Calculated properties

We ran harmonic transition-state theory on rev-vdW-DF2 on Ni(iPr-amd)2* → Ni(CH3CH(CH3)NC(CH3)NC(CH3)CH3)(iPr-amd)* + H* on Al/Ni-terminated NiAl(110) precovered with 4.9 C2H5 per 100 Å² (1.64 nm² cell, iPr-amd: N,N'-diisopropylacetamidinate) (remark: this method missed its lab check on clean surfaces' barriers; the barrier may be too high, as the path starts above the reactants' lowest state; may be too fast, as any rise to the separated fragments isn't counted) and found that its log10 k_fwd (s⁻¹) at 200 °C is -3.6, its log10 k_fwd (s⁻¹) at 300 °C is -0.9, its log10 k_fwd (s⁻¹) at 400 °C is 1.1 and its log₁₀ of the reaction probability per gas-surface collision at 300 °C, without blocking by the layer is -12.4.

We ran TASK on H interstitial close to the Si(001)/HfSiO4 interface (0.2 Å into the amorphous HfSiO4 from interface 1, the upper (001) face of Si against HfSiO4, bonded to 1 Hf + 1 Si at charge +1, bonded to 1 Si at charge -1) (remark: one site in one model; includes a wider rearrangement of the stack; not converged with the cell's size; the same calculation in HSE06 missed its lab check) and found that its +1/-1 CTL with respect to the VBM of Si is 0.94 eV.

We ran r²SCAN with HSE06 band edges on Pd on the Zr site in HfO4Zr (space group P-1, triclinic) (ordered alloy) (remark: less sure for a partly filled d or f shell; an unsure finite-size correction; the host's gap may be too narrow) and found that its trap level Et − Ev (4−/3−) is 4.76 eV and its trap depth Ec − Et (4−/3−) is 0.62 eV.

We ran r²SCAN on a Ga atom (bonded to 5 O; 3.82 Å from the defect) at an O vacancy holding one H (charge +1; as H on metal; the missing O was bonded to 1 In and 3 Ga; nearest metals Ga at 1.9 Å, Ga at 2.1 Å, Ga at 2.5 Å, In at 2.5 Å and Ga at 3.2 Å) in amorphous 1:4:1 indium-gallium-zinc oxide (remark: not checked against measurements; a learned potential made the glass; without the cell's charged background, about 0.2 eV higher per unit of positive charge; with the core hole its sign may differ) and found that its ΔEB(Ga 1s, initial state) with respect to the pristine-film Ga average is -0.03 eV and its initial-state Ga 1s core-level shift (CLS) from the same atom's binding energy in the pristine structure is 0.05 eV.

When La in place of Hf paired with a vacancy of O at the 180° domain wall on (110) in polar orthorhombic (Pca21) Hf0.5Zr0.5O2 (with the tetragonal pattern reversed and the polar layers in register, cations ordered in planes that alternate along c, charge +1, defect at (0, 0, 0) and (0.25, -0.25, -0.25) of the non-polar parent's cell, 3-fold O site, one defect per 74 Å² of wall, wall moving with oxygen crossing the cation plane) is calculated with r²SCAN+rVV10 (remark: not checked against measurements; depends on the cell's width), the domain-wall motion barrier without the defect, for the same wall area is 0.245 eV.

When an N atom (bonded to 2 C and Si) of intact adsorbed SiMe2(NMe2)2 on ZnO(10-10) (wurtzite), fluorinated, 11.9 F per square nanometre (surface coverage 0.75 nm⁻²) is calculated with r²SCAN ΔSCF on r²SCAN+rVV10 geometries (remark: its lab check passed, but had no case like this; the surface is metastable, as it has a lower form; a bond of the surface opens), the N 1s core-level binding energy (CLBE, from the surface's pre-adsorption vacuum level, aligned to one measured peak) is 405.17 eV.

When W on the Ga site in beta-Ga2O3 (space group C2/m, monoclinic) (charge 0, spin 3/2, on the Ga site with 6 O at a mean 2.00 Å, about Cs symmetry, nucleus: Ga with 4 O at 1.83 to 1.86 Å, 3.36 Å from the atom with the most spin, mean of 2 alike) is calculated with HSE06 (remark: the isotropic part lacks core polarization), the principal value of A(⁶⁹Ga) closest to zero is 23.7 MHz, the ⁶⁹Ga principal hyperfine coupling constant (second largest in magnitude) is 23.8 MHz and the largest-magnitude principal value of the ⁶⁹Ga hyperfine tensor is 26.4 MHz.

We ran r²SCAN+rVV10 on Si2H6/Si(111):CH3, with each top-layer Si bonded to a single CH3 (molecularly adsorbed at 0.87 per nm²) (remark: not checked against measurements) and found that its adsorption energy E_ads (negative = exothermic) is -0.23 eV.

When the first saddle point along the Si–O bond-breaking path for SiF3-OSi(OH)3 (SiO2 cluster model) + H2O in the aqueous phase (2 further explicit waters, in pure water, associative path; at this point: Si-O forms) is calculated with B3LYP-D4/C-PCM, the length of the Si–O bond to the leaving group is 1.593 Å, the imaginary frequency magnitude is 153 cm^-1, the r(Si–O, forming) is 2.195 Å and the entering group–reaction centre–leaving group angle is 85 degrees.

We ran r²SCAN on HSE06 geometries on Pt on the Al site in wurtzite AlN (charge -2, spin 1/2, about C1 symmetry, nucleus: Al with 4 N at 1.88 to 1.89 Å, 5.08 Å from the atom with the most spin) and found that its ²⁷Al quadrupolar coupling constant is 0.18 MHz and its ∫(ρ↑ − ρ↓) dV over the atom's Voronoi cell is 0.004 electrons.

When Ca-Zr co-doped wurtzite GaN with 16.7% Ca and 16.7% Zr on the cation sites ((0001) layer biaxially strained by +2%, one quasi-random Ga32Ca8Zr8N48 structure, one polar domain) is calculated with r²SCAN+rVV10 (remark: not checked against measurements), the piezoelectric modulus e33 is 1.96 C/m², the piezoelectric modulus e31 is -0.39 C/m², the piezoelectric modulus e15 is -0.18 C/m² and the effective e31 of a clamped film is -1.46 C/m².

We ran rev-vdW-DF2 on the band of the antisymmetric C-H stretch of CH3 bonded to N (the highest in wavenumber of 3 such; 2 modes per cell) at the reacting site after the step Ta(NMe2)5 → Ta(NMe2)4* + NMe2* on adsorbate-free Ru(0001) (A_cell = 1.0 nm²) (remark: not checked against measurements; the product may have lower forms) and found that its per-cell infrared absorption intensity for light polarized normal to the surface is 1.5 km/mol.

When an F atom (bonded to Si; one of 2 alike) of intact adsorbed SiF2 on α-cristobalite SiO2(101) with 2.4 OSiMe3 and 2.4 OH per nm² (coverage 0.61 per nm²) is calculated with PBEsol ΔSCF on r²SCAN+rVV10 geometries (remark: its lab check passed, but had no case like this; one of several forms of this termination; at best metastable, as a reacted form is lower), the F 1s core-level binding energy (CLBE, from the surface's pre-adsorption vacuum level, aligned to one measured peak) is 690.59 eV.

When As-vacancy-assisted migration of As-site Se in zinc-blende AsGa (space group F-43m, cubic) (path: the lowest for long-range travel, charge +2) is calculated with r²SCAN (remark: the pair may not be bound; a rival form or path lies close; this method missed its lab check), the migration volume (positive if pressure raises the barrier) is 9.5 Å³, the minimum ∂Em/∂ε_biax over orientations, (001) plane, tensile strain positive is -145 meV/%, the highest slope of migration energy vs. tensile biaxial strain in the (001) plane among hop orientations is 122 meV/%, the lowest (signed) strain coefficient of the migration energy among orientations, under uniaxial tension along [110] is -111 meV/% and the maximum strain derivative of the migration barrier over orientations, uniaxial stress along [110] (tensile strain positive) is 66 meV/%.

When interstitial F at the coincidence interface of Si-terminated CoSi2(111) with β-Si3N4(0001) (area per solute 0.49 nm², supercell with 4:1 surface cells, rotation angle 0°, in-plane strains in Si3N4 of -1.2% and -1.2%) is calculated with r²SCAN (remark: not checked against measurements; an idealized interface, with no sites tried inside the Si3N4; depends on the coverage, as the cell is narrow; may not be fully relaxed; the fracture surfaces are metastable), the free-surface segregation energy from its most stable form, which pushes one Co off its site into an interstice, in bulk CoSi2 (negative if bound) (solute on the CoSi2 fracture surface) is -3.30 eV.

We ran PBEsol on polar orthorhombic (Pca21) ZrO2 with La on 3.12% of the cation sites and H on 1.56% of the anion sites (stress-free, one quasi-random Zr31LaO63H cell, single domain, axis 1 the long one and 3 along the polarization as counted from fluorite) (remark: not checked against measurements) and found that its piezoelectric modulus e33 is -1.56 C/m², its piezoelectric modulus e31 is -1.57 C/m², its piezoelectric modulus e32 is -1.74 C/m², its piezoelectric modulus e15 is -0.26 C/m² and its piezoelectric modulus e24 is 0.73 C/m².

We ran RPBE on an ordered alloy with Zn on 1 of 16 Mo sites in Mo (space group Im-3m) (neutral Mo15Zn cell of symmetry Pm-3m) and found that its mean a-axis lattice parameter in terms of the host cell is 3.172 Å.

We ran r²SCAN+rVV10 on one H2O molecule in MgAl2O4 (amorphous) (bottleneck geometry for a single cell: centre to nearest atom of the empty glass 1.09 Å, shortest guest–glass separation H···O 1.47 Å) (remark: not checked against measurements; a learned potential made the glass; bonds of the glass change; for the intact gas, which may also react with the glass; the gas reacts beyond the saddle) and found that its permeation activation energy EP (maximum along the most favorable pathway through the glass, measured from the free gas) is 2.42 eV, its migration energy Em (deepest site to the peak of the lowest-barrier path across the glass) is 2.71 eV and its ZPE correction to the permeation barrier is 0.13 eV.

When the etch step Cl2(g) → Cl (on 1 In and 1 P) + Cl (on 1 In), with the surface's In-P parted (Cl2 breaking its Cl-Cl bond) on (110)-oriented InP with a clean surface (A = 1.47 nm² per surface cell) is calculated with transition-state theory on HSE06-D3(BJ)//r²SCAN+rVV10 (remark: not checked against measurements), the log10(rate/s⁻¹) per free site, from the gas at 1 Torr and 600 °C is 4.4, the log10 of the first-order rate constant in s⁻¹ for reaction of the adsorbed reactant at 25 °C is 9.7, the log10 of the first-order rate constant in s⁻¹ for reaction of the adsorbed reactant at 250 °C is 10.9 and the log10 of the first-order rate constant in s⁻¹ for reaction of the adsorbed reactant at 600 °C is 11.6.

When the Cl–H complex (Cl_S–H_i) in 2H-S2W (2H polytype, at the measured lattice, charge 0, Cs symmetry, local vibrational mode: the highest of 6, mainly a stretch of W-H) is calculated with r²SCAN, the ν_anh(0→1) of the uncoupled mode is 2252 cm^-1, the anharmonic first-overtone frequency is 4414 cm^-1, the anharmonically corrected fundamental band position after H-to-D exchange is 1615 cm^-1, the anharmonicity-corrected H/D isotopic wavenumber ratio is 1.394 and the (ν_anh − ν_harm)/ν_harm is -3.7 %.

We ran LAK on r²SCAN geometries on an In atom (bonded to 5 O; 3.59 Å from the defect) at an O vacancy (charge +2; the missing O was bonded to 2 In and 2 Ga; nearest metals Ga at 1.7 Å, Ga at 2.2 Å, In at 2.5 Å, In at 2.9 Å and Ga at 3.1 Å) in non-crystalline In-Ga oxide of metal composition In:Ga = 1:5 (remark: such values missed their lab check, which had only other elements; a learned potential made the glass; includes a lasting rearrangement of the glass) and found that its ¹¹⁵In quadrupolar coupling constant C_Q is 210 MHz.

When an In atom (bonded to 6 O; to 5 O without the defect; 3.71 Å from the defect) at an O vacancy holding one H (charge -1; as H on metal; the missing O was bonded to 2 In and 2 Zn; nearest metals Zn at 1.7 Å, In at 1.9 Å, Zn at 2.2 Å, In at 2.4 Å and Zn at 3.3 Å) in amorphous 3:1:1 indium-gallium-zinc oxide is calculated with LAK on r²SCAN geometries (remark: such values missed their lab check, which had only other elements; a learned potential made the glass; it may ionize in a larger cell; metals trap two of the electrons, and in HSE06 such forms are almost never as stable as charge +1), the ¹¹⁵In quadrupolar coupling constant C_Q is 311 MHz.

When fluorine substituting for oxygen in amorphous indium zinc oxide with In:Zn = 1:3 (oxygen position formerly bound to three indium atoms at 2.08, 2.11 and 2.35 Å and one zinc atom at 2.15 Å) is calculated with r²SCAN (remark: a learned potential made the glass; not checked against measurements; one site in one model), the Fermi level, counted upwards from the conduction band minimum, at which the ion takes two electrons and parts into a neutral O vacancy and a distant ion (charge +1) is 0.75 eV.

When the recoil ejection of TiF from the surface of TiN(100) slab, bare before N was replaced by 3 F at 1.4 per nm² (8.397 eV recoil of TiF as a whole along the outward surface normal, with 4 Ti-N and 1 Ti-F bonds to the surface and Ti 1.79 Å below the highest atom, 0.71 nm² cell, 0 K, single trajectory) is calculated with r²SCAN molecular dynamics, the restoring force on TiF at 10.41 fs is 2.34 eV/Å, the restoring force on TiF at 22.28 fs is 3.57 eV/Å, the restoring force on TiF at 35.51 fs is 3.36 eV/Å, the restoring force on TiF at 50.51 fs is 2.66 eV/Å, the restoring force on TiF at 70.16 fs is 1.29 eV/Å and the restoring force on TiF at 92.61 fs is 0.89 eV/Å.

We ran binary-encounter-Bethe (BEB) theory on G0W0 levels//ωB97X-D3(BJ) on gaseous MgEt2 (name: diethylmagnesium) (remark: this method missed its lab check) and found that its σ_max (total electron-impact ionization) is 16.3 Å².

We ran r²SCAN+rVV10//rev-vdW-DF2 on the reaction SiH2Cl2* → SiH2Cl* + Cl* on Ni-terminated δ-Ni2Si(100) (axes b < a < c) precovered with 2.9 PF3 per nm² (lateral cell area: 1.05 nm²) (remark: not checked against measurements; the layer rearranges into a higher form than its reference, and a lower one may exist; it may split as it lands) and found that its energy change of the surface reaction, each species adsorbed on its own is -0.67 eV.

When the ligand transfer O* + Htfac → O-H* + tfac* (tfac = trifluoroacetylacetonate), which hands tfac to a top Hf atom (originally bonded to 5 O) on bare amorphous HfO2 (1.19 nm² cell) is calculated with HSE06-D3(BJ)//r²SCAN+rVV10 (remark: not checked against measurements; one patch of a glass that a learned potential made), the binding energy of the reactant on the surface before reaction (negative if bound) is -1.71 eV and the reaction energy referenced to the separated reactants is -3.24 eV.

When Si3H8 adsorbed on Ni/Si-terminated NiSi(111) precovered with 6.9 Cl per nm² (1.16 nm² cell) is calculated with rev-vdW-DF2 (remark: an adsorbed state may be short-lived), the q_Bader(ads) is 0.17 e, the work function change upon adsorption, ΔΦ is -0.44 eV and the maximum harmonic vibrational wavenumber of the adsorbate is 2181 cm^-1.

When an O atom (bonded to 4 In; 3.08 Å from the defect) at interstitial H (charge -1; as a hydroxyl; nearest metals Ga at 2.3 Å, Ga at 2.5 Å, In at 2.5 Å, In at 3.2 Å and In at 3.2 Å) in non-crystalline In-Ga oxide of metal composition In:Ga = 1:1 is calculated with HSE06 on r²SCAN geometries (remark: such values missed their lab check; a learned potential made the glass; metals trap two of the electrons, and in HSE06 such forms are almost never as stable as charge +1; includes a lasting rearrangement of the glass; the sign means little, as η is near 1), the oxygen-17 quadrupolar coupling C_Q is 3.21 MHz.

We ran r²SCAN on interstitial H at the metastable form of the coincidence interface of RuAl(110) with O-terminated α-quartz SiO2(0001) (area per solute 1.26 nm², supercell with 10:6 surface cells, rotation angle 0°, in-plane strains in SiO2 of 1.1% and -1%) (remark: this method missed its lab check; an idealized interface, with no sites tried inside the SiO2; the partner has distorted; the clean interface may be only metastable; may not be fully relaxed; the host has moments that may be an artifact; the interface was relaxed in a higher electronic state; the fracture surfaces are metastable; the conductor would break within itself first; the bare oxygen-rich face may have a lower form) and found that its change in Griffith work of interfacial separation per solute atom (Rice-Wang, negative if embrittling), solute on the RuAl fracture surface is -0.09 eV and its solute-induced change in the work of separation per unit area, with the solute left on the RuAl fracture surface is -0.01 J/m².

When migration of the P interstitial in CoSi2 (space group Fm-3m, cubic) (at the energy minimum P displaces one Co atom and sits on its lattice site) is calculated with r²SCAN (remark: not checked against measurements; reaching this path from the most stable site may cost more), the Em (3D diffusion, without ZPE) is 2.82 eV and the zero-point-corrected energy barrier to three-dimensional migration is 2.82 eV.

We ran HSE06 on r²SCAN geometries on a Zn atom (bonded to 4 O; 3.59 Å from the defect) at an O vacancy with one H 3.6 Å away (charge -1; as H on metal; the missing O was bonded to 1 Ga and 3 Zn; the metals nearest to the vacant site are Zn at 1.2 Å, Ga at 1.6 Å, Zn at 2.4 Å, Ga at 3.0 Å and Ga at 3.5 Å) in amorphous 1:3:2 indium-gallium-zinc oxide (remark: such values missed their lab check; a learned potential made the glass; metals trap two of the electrons, and in HSE06 such forms are almost never as stable as charge +1) and found that its ⁶⁷Zn quadrupolar coupling constant C_Q is 15.0 MHz.